Computed values

Formula & Symmetry & System & Theory & κ_L along a in a single 100 nm grain [W/m·K] & b-axis κ_ph within one 100 nm crystallite [W/m·K] & c-axis lattice thermal conductivity of a single 100 nm grain [W/m·K] \\
\hline
monoclinic MnCrF4 & P2_1/c, No. 14 & at 300 K & r²SCAN+U & 4.0 & 2.6 & 2.3 \\
monoclinic Ca2PdNbO6 & P2_1/m, No. 11 & at 600 K & DFT-r2SCAN & 2.5 & 2.9 & 2.2 \\
olivine-type CaMnSiO4 & - & at 300 K & r²SCAN+U & 2.4 & 3.7 & 3.9 \\
tetragonal AgGa5Se4S4 & P-42m, No. 111 & at 300 K & DFT-r2SCAN & 2.5 & 2.5 & 0.50 \\
rhombohedral diindium triselenide & R-3c, No. 167 & at 300 K & r²SCAN+rVV10 & 1.4 & 1.4 & 1.6 \\
monoclinic La4N2Te3 & C2/m, No. 12 & at 600 K & r²SCAN+rVV10 & 0.52 & 1.5 & 0.64 \\
tetragonal Na2[B(OH)4]Cl & P4/nmm, No. 129 & at 300 K & DFT-r2SCAN & 2.6 & 2.6 & 2.5 \\
Y2MgZrO6 & P21/c & at 600 K & DFT-r2SCAN & 1.8 & 1.8 & 1.8 \\